Within HSE, CaBe(CO3)2 (C2) is found to have a theoretical VBM–CBM gap of 7.23 eV.

Within r²SCAN, YNi2Si2 (I4/mmm) is found to have a theoretical VBM–CBM gap of 0.00 eV.

Zr4IrBi2 (I4/mcm) was studied in r²SCAN, where its theoretical VBM–CBM gap equals 0.00 eV.

LaOsSi (P4/nmm) was studied in GGA-PBE, where its theoretical VBM–CBM gap equals 0.00 eV.

LuSeF (P4/nmm) was studied in HSE, where its theoretical VBM–CBM gap equals 1.97 eV.

Within HSE, Ga2HfTe4 (R-3m) is found to have a theoretical VBM–CBM gap of 0.47 eV.

LaSb3F12 (Cm) was studied in HSE, where its theoretical VBM–CBM gap equals 6.41 eV.

Within r2SCAN+rVV10, CsInBr4 (I-4) is found to have a theoretical VBM–CBM gap of 3.58 eV.

Ag2MnO2 (C2/m) was studied in HSE, where its theoretical VBM–CBM gap equals 0.00 eV.

CsNbBr3Cl3 (R3m) was studied in HSEsol, where its theoretical VBM–CBM gap equals 2.60 eV.

Within GGA-PBE, Ti2TaOs2Ir (P-3m1) is found to have a theoretical VBM–CBM gap of 0.00 eV.

Li4H(NH2)3 (C2) was studied in HSE, where its theoretical VBM–CBM gap equals 5.28 eV.